crystal  space group  case  method  remark  result
ruthenium monoaluminide  Pm-3m  stretched along [100] with all other stress components relaxed to a constant 8 GPa hydrostatic pressure, stress and strain in excess of their hydrostatic values  RPBE  -  true stress at 15% tensile strain 24.0 GPa; true stress at 16.2% tensile strain 23.9 GPa; true stress at 17.5% tensile strain 22.8 GPa
O atom loss from gaseous IrO(OH) to form Ir(OH)  -  -  PBE0-D3(BJ)//ωB97X-D3(BJ)  not checked against measurements; includes a large, rough spin-orbit shift  dissociation energy at 0 K 5.66 eV
amorphous InGaZnO4 of low density (5.24 g/cm³)  -  O atom (bonded to 2 In and 2 Zn at 2.02 to 2.12 Å), defect-free, quenched sample 7  LAK on r2SCAN geometries  such values missed their lab check; a learned potential made the glass  oxygen-17 quadrupolar coupling C_Q 1.57 MHz
LaPd intermetallic  Cmcm  -  DFT-r2SCAN  not checked against measurements  EPC constant λ 0.455; a-axis transport EPC constant 0.458; b-axis transport EPC constant 0.449; transport electron-phonon coupling constant λ<sub>tr</sub> along c 0.443; logarithmically averaged phonon energy ħω_log 8.01 meV
amorphous InGaZnO_x (In/Ga/Zn molar ratio 4/1/1)  -  In atom (bonded to 5 O and 1 H; to 6 O without the defect; 2.14 Å from the defect) at an O vacancy holding two H (charge +2; as one H on metal and a hydroxyl; the missing O was bonded to 3 In and 1 Ga; nearest metals In at 2.2 Å, In at 2.2 Å, In at 2.3 Å, Ga at 2.4 Å and In at 3.1 Å)  LAK on r2SCAN geometries  such values missed their lab check, which had only other elements; a learned potential made the glass  ¹¹⁵In NQCC (C_Q) 200 MHz
clean W(110)  -  bis(ethylbenzene)molybdenum adsorbed on a full inhibitor layer of butanal (bound by butanal → C4H7O* + ½ H2; 4.0 per nm²), less one molecule per cell,, 1.48 nm² surface unit cell  rev-vdW-DF2//r2SCAN+rVV10  not checked against measurements  molecular E<sub>ads</sub>, negative for exothermic adsorption -0.88 eV
dissociation of adsorbed acac into adsorbed CH<sub>3</sub>C(O)CHC(CH<sub>2</sub>)O and H on Ru(0001)  -  acac: acetylacetonate  harmonic transition-state theory on optB88-vdW//rev-vdW-DF2  the same calculation in rev-vdW-DF2 missed its lab check on barriers  log10 of the rate constant of the forward reaction in s⁻¹ at 200 °C 11.0; log10 of the rate constant of the forward reaction in s⁻¹ at 300 °C 11.4; log10 of the rate constant of the forward reaction in s⁻¹ at 400 °C 11.7; log10 k<sub>b</sub> (s⁻¹ per site, unit coverages) at 300 °C 6.4
Al<sub>2</sub>O<sub>3</sub>/As-terminated GaAs(001)  -  O atom (bonded to 2 Al at 1.69 to 1.72 Å with an angle of 122°; 3.7 Å into the amorphous Al2O3 from the interface) in a stack  r2SCAN ΔSCF on HSE06 geometries  atoms' shifts narrowly missed their lab check; one small model of the interface  O 1s binding energy shift relative to the average inside the amorphous Al<sub>2</sub>O<sub>3</sub> -1.75 eV
antipolar o-ZrO<sub>2</sub> (010) film (Pbca, freestanding, 6 cation layers thick)  -  indices based on a 10.1 × 5.3 × 5.1 Å unit cell, +3% in-plane biaxial strain, no adsorbates  r2SCAN+rVV10  not checked against measurements; it may have no barrier to the lower form; only metastable  ECoN in cation layer 1 from the surface (mean of both sides) 4.9; ECoN in cation layer 2 from the surface (mean of both sides) 6.5; ECoN in cation layer 3 from the surface (mean of both sides) 6.6
elemental silicon-I  -  B-In pair (B<sub>Si</sub>–In<sub>Si</sub>), N↑ − N↓ equivalent to 1 μB at q = -1 and 0 μB at q = -2  HSE06 + one-dimensional multiphonon theory  the pair isn't bound at some charges; other routes probably dominate; such values missed their lab check badly, and real capture can be far faster  electron capture cross-section σ<sub>n</sub> at room temperature via direct multiphonon emission, defect charge q = -1 before capture 2.9e-19 cm²; electron capture cross-section σ<sub>n</sub> at 150 K via direct multiphonon emission, defect charge q = -1 before capture 1.2e-20 cm²; electron capture cross-section σ<sub>n</sub> at 450 K via direct multiphonon emission, defect charge q = -1 before capture 1.4e-18 cm²; C<sub>n</sub> (300 K, direct multiphonon capture, defect charge q = -1 before capture) 6.1e-12 cm³/s; local Arrhenius activation energy of the electron-capture cross-section σ<sub>n</sub> at about 300 K, trap charge -1 before capture 0.11 eV
amorphous Zr<sub>61</sub>Ni<sub>39</sub> with one added Cu atom  -  relaxed from the largest voids, site-averaged  RPBE on r2SCAN geometries  not checked against measurements; a learned potential made the glass  solution energy with respect to elemental bulk Cu 0.14 eV
amorphous In-Ga-Zn oxide (In:Ga:Zn = 1:1:4)  -  Zn atom (bonded to 5 O; 3.15 Å from the defect) at an O vacancy holding one H (charge -1; as H on metal; the missing O was bonded to 1 In, 1 Ga and 1 Zn; nearest metals Ga at 2.0 Å, In at 2.1 Å, Zn at 2.4 Å, In at 3.2 Å and Zn at 3.5 Å)  DFT-r2SCAN  such values missed their lab check; a learned potential made the glass; it may ionize in a larger cell; metals trap two of the electrons, and in HSE06 such forms are almost never as stable as charge +1  electric quadrupole interaction constant C_Q(⁶⁷Zn) -9.0 MHz; quadrupole asymmetry parameter η 0.89